crystal	symmetry	system	method	remark	result
CsRbTlSb	Imm2	(010) face, 9.3 Å thick film	r2SCAN+SOC	doubtful: it includes the strain energy of another functional's geometry	surface energy 0.26 J/m²
Sr2Ag4GaSn3	C222	Ba substituting for Sr, 1 in 6	r2SCAN+SOC	-	density of states within about 0.4 eV of the Fermi level 0.440 states/eV per atom